1. InVO4-V, substitutional Zr on the In site (Zr_In), on 1 of 4 sublattice sites: HSE06 (remark: doubtful: it includes the strain energy of another functional's geometry) substitution energy -5.97 eV
2. Cu3AgSi2Se6 in No. 1: PET-OMat-S (machine-learned potential) volume 22.3 Å³ per atom
3. Hf5CN4 (100) in No. 12, slab thickness = 18.5 Å: BEEF-vdW density of states within about 0.2 eV of the Fermi level 0.287 states/eV per atom
4. Co2Ni5Ir in No. 139: r2SCAN volume 11.3 Å³ per atom
5. AgGaTe2 in P-4m2, neutral Ag vacancy, 32-atom cell, from the pure elements: mBEEF (remark: doubtful: it includes the strain energy of another functional's geometry) defect formation energy 0.58 eV
6. PtPd6Ag in No. 123, substitutional Ni on the Pt site (Ni_Pt), on 1 of 4 sublattice sites: PBEsol substitution energy 0.24 eV
7. TbTi2Ga4 in I4/mmm, (101) surface, 4.2 Å film: PET-OMat-S (machine-learned potential) surface energy 1.26 J/m²
8. In6NAs5 in No. 8, substitutional Sn on the As site (Sn_As) (site 2 of 3), on 1 of 15 sublattice sites: PBEsol (remark: doubtful) net spin moment of the cell 0.180 μB, largest spin moment on one atom 0.026 μB
9. ScZr2Au6 (010) in No. 12, slab thickness = 15.3 Å: r2SCAN work function 4.45 eV
10. AuTlS2 (100) in No. 127, slab thickness = 3.7 Å: HISS+SOC computed smallest direct gap 1.882 eV
11. La2PoH4 in No. 166, neutral vacant H site (Va_H) (6-fold site), 49-site supercell: r2SCAN net spin moment of the cell 1 μB, largest spin moment on one atom 0.057 μB
12. Ba2F2BrI in P4mm, Te substituting for Br, 1 in 4: N12 (remark: doubtful: it includes the strain energy of another functional's geometry) substitution energy 3.05 eV